{"compound": "Cl substituting for Co at the coincidence interface of Si-terminated CoSi2(111) with Ru(0001)", "system": "1 solute per 0.86 nm², 7:13 surface unit cell match, twist angle 5.2°, Ru strain 2% and 2%", "method": "DFT (r2SCAN)", "remark": "not checked against measurements; an idealized interface, with no sites tried inside the Ru", "E_seg at the most stable segregation site, relative to a substitutional site in bulk CoSi2 (negative if bound) [eV]": -1.00}
{"compound": "C substituting for Si at the Σ3 (112)[1-10] symmetric tilt grain boundary in fluorite CoSi2", "system": "substituting for Si 3.3 Å from the boundary plane, one solute atom per 1.04 nm²", "method": "DFT (r2SCAN)", "remark": "not checked against measurements", "solute binding energy relative to a substitutional site in bulk CoSi2, negative if bound [eV]": -0.19}
{"compound": "Si substituting for Co at the coincidence interface of Si-terminated CoSi2(111) with β-Si3N4(0001)", "system": "substituting on the most open Co site, one antisite atom per 0.49 nm², matched at 4:1 surface cells, rotated by 0°, Si3N4 strained by -1.2% and -1.2%", "method": "DFT (r2SCAN)", "remark": "not checked against measurements; an idealized interface, with no sites tried inside the Si3N4", "solute binding energy relative to a substitutional site in bulk CoSi2, negative if bound [eV]": -0.92}
{"compound": "S occupying an interfacial Si site in the coincidence-matched Si-terminated CoSi2(111)/Ti(0001) heterostructure", "system": "substituting for Si on the interface plane, one solute atom per 0.86 nm², matched at 7:12 surface cells, rotated by 10.9°, Ti strained by -2.2% and -2.2%", "method": "DFT (r2SCAN)", "remark": "not checked against measurements; an idealized interface, with no sites tried inside the Ti; the partner has distorted; the host has moments that may be an artifact; the interface was relaxed in a higher electronic state", "solute binding energy relative to a substitutional site in bulk CoSi2, negative if bound [eV]": -1.77}